Simulation summary

crystal; symmetry; case; theory; DOS near EF (about ±0.2 eV) [states/eV per atom]
VRuNiPt; Pmmm; -; PBEsol+SOC; 0.977
RuZrNbN2; R3m; -1% uniaxial strain along [0001]; AM05; 0.578